1. Sn3BaS4 (space group Pm), (001) face: r2SCAN+rVV10 surface energy per unit area 0.56 J/m2
2. Ag2SnSe2S (space group Cmc21): DFT (r2SCAN) formation energy -0.29 eV atom⁻¹
3. Cu2SiS3 (space group Cmc21), (100) face: r2SCAN+rVV10 IP 5.29 eV
4. Cs2KMg2F7 (space group I4/mmm): DFT (r2SCAN) cell volume per atom 15.9 Å³/atom
5. SnLaBa (space group I4/mmm): DFT (r2SCAN) formation energy -0.72 eV atom⁻¹
6. Co2KSe3 (space group P21/m): r2SCANh formation energy -0.65 eV atom⁻¹
7. ZrMn6Sn6 (space group P6/mmm): r2SCAN+DMFT at 600 K with a fixed double counting, paramagnetic gap in the paramagnetic DMFT spectral function 0.0 eV, highest DMFT-calculated instantaneous local moment along the quantization axis 3.22 Bohr magnetons, largest long-time local moment (z component, paramagnetic DMFT) 2.86 Bohr magnetons
8. NaIrF6 (space group R-3): DFT (r2SCAN) rigidity modulus 8 GPa, Young's modulus 20 GPa
9. AgCu8 (space group Immm): DFT (r2SCAN) rigidity modulus 50 GPa, Young's modulus 135 GPa
10. BaCN2 (space group R-3c): DFT (r2SCAN) rigidity modulus 9 GPa, Young's modulus 25 GPa
11. CoFeSi (space group Pnma): DFT (r2SCAN) cell volume per atom 11.4 Å³/atom
12. Rb2SrBe2H8 (space group R-3m): DFT (r2SCAN) rigidity modulus 13 GPa, Young's modulus 34 GPa
13. Nb2FeCo3 (space group P63/mmc): DFT (r2SCAN) maximum atomic magnetic moment μ_max 2.73 Bohr magnetons, magnetisation μ_0M 0.00 T, abs(P(E_F)) 0.00 %, energy advantage of parallel spin alignment over the best alternative arrangement -7 meV per magnetic atom
14. Ti2MnS6 (space group P-3m1): DFT (r2SCAN) bulk modulus B_0 30 GPa
15. Mn2AlCr3Se8 (space group R-3m): r2SCAN+rVV10 magnetic moment per atom 1.36 μ_B/atom
16. double perovskite Ca2NaIO6: r2SCAN+rVV10 cell volume per atom 12.5 Å³/atom
17. PbCaTe2 (space group P4/mmm): r2SCAN+rVV10 formation energy -1.20 eV atom⁻¹
18. Nb2AgLaO7 (space group I-4m2): DFT (r2SCAN) formation energy -2.77 eV atom⁻¹
19. PdNi2Sc6 (space group Immm), (111) face, spin-unpolarized: DFT (r2SCAN) WF 3.59 eV
20. half-Heusler SnRhTa: DFT (r2SCAN) magnetic moment per atom 0.00 μ_B/atom
21. alpha-Mn2SiO4: r2SCAN+U D_calc 4.12 g/cm3, energy relative to competing phases -30 meV/atom; vs lab value: density 4.1 g/cm³ (293 K)
22. post-spinel V2CaO4, element: V: PBEsol+U+V (U and V by linear response) E_g (PBEsol+U+V) 3.59 eV; vs lab value: optical gap 0.07 eV (onset of optical conductivity, optical conductivity from reflectivity)
23. GaZnMn2 (space group I4/mmm), double counting: fixed, bands: r2scan, kelvin: 600: r2SCAN+DMFT at 600 K with a fixed double counting, paramagnetic gap in the paramagnetic DMFT spectral function 0.0 eV, largest long-time local moment (z component, paramagnetic DMFT) 2.93 Bohr magnetons, highest DMFT-calculated instantaneous local moment along the quantization axis 3.23 Bohr magnetons
24. Ba2ScSbO6 (space group Fm-3m): DFT (r2SCAN) D_calc 6.42 g/cm3, energy relative to competing phases -126 meV/atom, cohesive energy E_c 5.72 eV atom⁻¹; vs lab value: Ba2ScSbO6 (tetragonal): density 6.54 g/cm³